Computed values

Within r2SCAN+rVV10, a surface Ta atom (bonded to 10 Ta, and to Al of the adsorbate; level with the adsorbate-free surface's top heavy atom) beside reacted AlMe3 (split into C2H5Al (on Ta), H (on Ta) and CH3 (on Ta)) on bare Ta(110) surface (surface coverage 0.81 nm⁻²) (remark: other products may be lower) is found to have a d_min(Ta–Ta) of 2.73 Å, a largest bond length d(Ta–Ta) of 3.38 Å and a surface–adsorbate Ta–Al bond length of 2.69 Å.

Within DFT (PBEsol), the band of the O-H stretch of OH bonded to two Hf (4 modes per cell) on hydroxylated monoclinic HfO2(001) (bridging OH density 7.6 nm⁻²) (1.1 nm² supercell) (remark: not checked against measurements; rough, from few k-points) is found to have an in-plane IR intensity per cell (x + y) of 260 km/mol.

Within r2SCAN+rVV10, a silicon adatom on aluminum (110) is found to have a place-exchange energy with a surface atom of 0.476 eV.

Within RPBE on r2SCAN geometries, interstitial Co in IrO2 [P42/mnm] (remark: not checked against measurements) is found to have a heat of solution of Co from bulk cobalt of 2.61 eV.

An In atom (neighbours O at 2.13, 2.15, 2.18 and 2.31 Å; H at 1.78 Å; nearest metal Ga at 3.18 Å; 1.78 Å from the defect) at an O vacancy holding one H (charge -1; as H on metal; the missing O was bonded to 2 In and 2 Ga; nearest metals Ga at 2.3 Å, In at 2.3 Å, Ga at 2.5 Å, In at 2.7 Å and Ga at 2.8 Å) in amorphous indium gallium oxide with an atomic In:Ga ratio of 1:1 was studied in r2SCAN ΔSCF (remark: not checked against measurements; a learned potential made the glass; it may ionize in a larger cell; metals trap two of the electrons, and in HSE06 such forms are almost never as stable as charge +1; without the cell's charged background, about 0.2 eV higher per unit of positive charge), where its In 3d binding energy relative to the average for indium in the defect-free film equals -0.09 eV.

Fe on Si's site at the Si core of the Lomer edge dislocation in SiC [F-43m] (Burgers vector 1/2⟨110⟩, line along ⟨110⟩, glide plane (001), core structure: 5/7 ring, one defect per 12.3 Å of line) was studied in HSE06 on r2SCAN geometries (remark: not checked against measurements; the crystal between the cell's cores is strongly sheared), where its most stable charge state at the dislocation core with the Fermi level at mid-gap equals -1 e, its equilibrium charge state q in the bulk for EF = E_VBM + Eg/2 equals -1 e, its (+1/0) transition level above the bulk valence band maximum for the defect at the dislocation core equals 0.46 eV, its (0/-1) transition level above the bulk valence band maximum for the defect at the dislocation core equals 1.09 eV, its Fermi level above the bulk VBM at which the defect in the bulk changes between charge states +2 and +1 equals 0.12 eV and its Fermi level above the bulk VBM at which the defect in the bulk changes between charge states +1 and 0 equals 0.57 eV.

Within PBEsol on rescaled r2SCAN geometries, a freestanding 4.88-nm-thick (100)-oriented thin film of cubic PtAl [P213, cubic] (40-atomic-layer slab, Al/Pt termination on both sides, each cut 0.92 Å above the adjacent Al/Pt layer) (remark: this method missed its lab check on elements' work functions) is found to have a work function of 4.58 eV.

Within r2SCAN with semicore states, a Ga atom (bonded to 4 O at 1.83 to 1.86 Å) in amorphous indium gallium oxide with an atomic In:Ga ratio of 1:5 (pristine structure from quench run 4) (remark: such values missed their lab check; a learned potential made the glass; the sign means little, as η is near 1) is found to have a ⁷¹Ga quadrupole coupling constant (C_Q) of 15.8 MHz.

Within HISS, nitrogen at the oxygen position (NO) in MgO (N↑ − N↓ equivalent to 1 μB at q = 0 and 0 μB at q = -1) is found to have a mass-weighted atomic displacement between the relaxed 0 and -1 charge states of 1.38 amu^½ Å and a maximum ionic displacement between the 0 and -1 charge states of 0.10 Å.

Within DD-RSH-CAM, a nitrogen interstitial (N_i) in zinc-blende ZnS [F-43m, cubic] is found to have a nearest-neighbor N-S distance (charge state +1) of 1.55 Å, a nearest-neighbor N-S distance (charge state 0) of 1.65 Å and a nearest-neighbor N-S distance (charge state -1) of 1.68 Å.

gaseous Rh(Me-amd) (name: (N,N'-dimethylacetamidinato)rhodium) was studied in CCSD(T)//ωB97X-D3(BJ) (remark: not checked against measurements; a ground state's spin is unsure; spin-contaminated), where its vertical IP equals 6.41 eV, its adiabatic IP equals 6.24 eV and its AEA equals 0.37 eV.

Within LAK on r2SCAN geometries, an O atom (neighbours In at 2.09 Å (which has 5 O), In at 2.18 Å (5 O), In at 2.25 Å (5 O), In at 2.35 Å (5 O); 2.8 Å from the defect) at interstitial H (charge -1; as H on metal; nearest metals In at 1.9 Å, In at 2.2 Å, Ga at 2.9 Å, Zn at 2.9 Å and In at 3.1 Å) in amorphous InGaZnO_x (In/Ga/Zn molar ratio 10/1/1) (remark: such values missed their lab check; a learned potential made the glass; usually not the lowest form at this charge) is found to have a ¹⁷O quadrupole coupling constant (C_Q) of 1.99 MHz and an electric field gradient asymmetry parameter of 0.73.

AlF adsorbed on Al-terminated Ni2Al3(10-11) was studied in detailed balance with unit sticking on rev-vdW-DF2 (remark: this method missed its lab check on binding energies), where its log10 k_des (s⁻¹) at 200 °C equals -5.0, its log10 k_des (s⁻¹) at 300 °C equals -1.5 and its log10 k_des (s⁻¹) at 400 °C equals 1.0.

Within DFT (PBEsol), rock salt AlN with Mg on 4.17% of the cation sites and Ge on 4.17% of the cation sites (stress-free, one quasi-random Al44Mg2Ge2N48 cell) (remark: the same calculation in r2SCAN+rVV10 missed its lab check) is found to have a total energy relative to the wurtzite structure of 232.1 meV per formula unit.

Within r2SCAN with half a core hole, an O atom (neighbours Ga at 1.83 Å (which has 4 O), In at 2.14 Å (6 O), Zn at 2.15 Å (4 O), In at 2.59 Å (5 O)) in reduced-density amorphous InGaZnO4 (ρ = 5.53 g cm⁻³) (quenched structure 7, no defects, broadening of 1 eV, energy axis shifted so the ZnO peak matches experiment) (remark: not checked against measurements; a learned potential made the glass) is found to have an oxygen K-edge photoabsorption cross section at peak 1 of 3 of 0.96 Mb, a cross section at the 2nd of 3 maxima in the O K-edge NEXAFS of 1.04 Mb and an oxygen K-edge X-ray absorption cross section at peak 3 of 3 of 1.06 Mb.

Within ωB97M-V/SMD//B3LYP-D4 with no outer waters, the aqueous conversion of [Mn(H2PO4)(H2O)5]²⁺ (octahedral, quintet, ligand bound by 1 phosphoryl O, protonated at phosphoryl O ×2) to [Mn(H3PO4)(OH)(H2O)4]²⁺ (octahedral, quintet, ligand bound by 1 phosphoryl O, protonated at phosphoryl O ×3) (balanced by liquid water; ligand, in any protonation state: phosphate) (remark: not checked against measurements) is found to have a standard ΔG at 25 °C of 2.6 kJ/mol.

An ordered monolayer of the phosphonic acid C6H2F5O3P (R-PO(OH)2 → RPO3H* + ½ H2, R = pentafluorophenyl) on pristine RuAl(110) (3.19 molecules per square nanometre, with 2 in the computational cell) was studied in optB88-vdW on rev-vdW-DF2 geometries (remark: not checked against measurements; r2SCAN+rVV10's magnetism here may be an artefact), where its reaction energy per molecule relative to the uncoated surface and gas-phase molecules (negative = favorable) equals -2.59 eV.

Within r2SCAN meta-GGA, an In atom (bonded to 6 O; 3.85 Å from the defect) at interstitial H (charge -1; as H on metal; nearest metals In at 1.8 Å, In at 2.2 Å, In at 2.8 Å, Ga at 3.6 Å and In at 3.6 Å) in amorphous InGaZnO_x (In/Ga/Zn molar ratio 3/1/1) (remark: not checked against measurements; a learned potential made the glass; the structure isn't a minimum in HSE06; usually not the lowest form at this charge; includes a lasting rearrangement of the glass; without the cell's charged background, about 0.2 eV higher per unit of positive charge; with the core hole its sign may differ) is found to have a ΔEB(In 1s, initial state) with respect to the pristine-film In average of 0.14 eV and an initial-state chemical shift of the In 1s XPS binding energy from the same atom's defect-free value of 0.18 eV.

Within r2SCAN+rVV10 on rev-vdW-DF2 geometries, an ordered monolayer of the thiol C18H38S (R-SH → RS* + ½ H2, R = octadecyl) on clean copper (110) surface (remark: not checked against measurements; without the metal adatoms that real thiolates bind; a thicker slab binds a little more weakly; a small difference, which magnifies errors) is found to have a differential reaction energy per molecule from 3.72 to 4.46 molecules/nm² (negative = favorable) of -3.7 eV and a differential reaction energy per molecule from 4.46 to 5.58 molecules/nm² (negative = favorable) of -2.6 eV.

Within harmonic transition-state theory on RPBE//rev-vdW-DF2, bond scission in CH2N* yielding HCN* + H* on Si-terminated Mo3Si(110) after adsorption of an additional 17.7 Si atoms nm⁻² (1.35 nm² surface supercell) (remark: the surface itself rearranges; the layer rearranges into a lower form than its reference; the search may have missed a lower arrangement of the layer) is found to have a log10 kb (s⁻¹ per site, unit coverages) at 300 °C of 6.7.

Fluorine at the oxygen position complexed with calcium at the aluminum position (FO–CaAl) in alpha-Al2O3 (charge +1, spin 1/2, about C1 symmetry, nucleus: Al with 6 O at 1.85 to 1.97 Å, 1.87 Å from the atom with the most spin) was studied in r2SCAN on HSE06 geometries, where its ²⁷Al CQ equals 1.31 MHz and its Voronoi spin population of the atom equals -0.004 electrons.

Within HSE06 on r2SCAN geometries, an O atom (bonded to 3 Ga; 3.47 Å from the defect) at an O vacancy (charge +2; the missing O was bonded to 1 Ga and 2 Zn; nearest metals Zn at 1.7 Å, Ga at 2.6 Å, Zn at 3.1 Å, Zn at 3.2 Å and Ga at 3.3 Å) in amorphous gallium zinc oxide with an atomic Ga:Zn ratio of 1:2 (remark: such values missed their lab check; a learned potential made the glass) is found to have a ¹⁷O quadrupole coupling constant (C_Q) of 6.09 MHz.

An O atom (bonded to 3 In and 1 Zn; 2.74 Å from the defect) at interstitial H (charge -1; as a hydroxyl; nearest metals Zn at 2.2 Å, Zn at 2.4 Å, Zn at 2.5 Å, In at 2.7 Å and In at 2.7 Å) in amorphous indium zinc oxide with an atomic In:Zn ratio of 1:2 was studied in r2SCAN meta-GGA (remark: not checked against measurements; a learned potential made the glass; metals trap two of the electrons, and in HSE06 such forms are almost never as stable as charge +1; includes a lasting rearrangement of the glass; without the cell's charged background, about 0.2 eV higher per unit of positive charge; with the core hole its sign may differ), where its ΔEB(O 1s, initial state) with respect to the pristine-film O average equals 0.23 eV and its initial-state chemical shift of the O 1s XPS binding energy from the same atom's defect-free value equals 0.27 eV.

Within r2SCAN meta-GGA, a Zn atom (bonded to 4 O; 3.96 Å from the defect) at an O vacancy holding one H (charge +1; as H on metal; the missing O was bonded to 2 Ga and 2 Zn; nearest metals Ga at 1.8 Å, Ga at 2.1 Å, Zn at 2.4 Å, Zn at 2.4 Å and Zn at 3.5 Å) in amorphous gallium zinc oxide with an atomic Ga:Zn ratio of 1:1 (remark: not checked against measurements; a learned potential made the glass; without the cell's charged background, about 0.2 eV higher per unit of positive charge; with the core hole its sign may differ) is found to have a ΔEB(Zn 1s, initial state) with respect to the pristine-film Zn average of -0.46 eV and an initial-state chemical shift of the Zn 1s XPS binding energy from the same atom's defect-free value of -0.13 eV.